Calculated properties

compound  symmetry  case  theory  remark  log10 of the solubility in Cl atoms per host atom (100 °C)  log10 of the solubility in Cl atoms per host atom (400 °C)  log10 of the solubility in Cl atoms per host atom (800 °C)
ZrSi2  Cmcm  Cl at an interstitial site (Cl_i), Cl kicks out one Si and occupies its site, HCl and H2 partial pressures of 1 bar each, neglecting compound formation  PBEsol on rescaled r²SCAN geometries  not checked against measurements  -69.6  -40.6  -27.1
Mo2C  Pbcn  Cl at an interstitial site (Cl_i), P_HCl = P_H2 = 1 bar, solid solution only, compounds not considered  r²SCAN  not checked against measurements; the lowest interstitial has a host atom off its site, which may take a high barrier to reach; in the undisturbed crystal it would dissolve less, bind to vacancies more strongly and perhaps move faster  -84.8  -49.5  -33.0
Ti2N  P42/mnm  interstitial Cl, Cl takes a site of N and pushes that atom out, under 1 bar each of HCl and H2, if no compound forms  PBEsol on rescaled r²SCAN geometries  not checked against measurements; the lowest interstitial has a host atom off its site, which may take a high barrier to reach; in the undisturbed crystal it would dissolve less, bind to vacancies more strongly and perhaps move faster  -35.5  -21.9  -15.5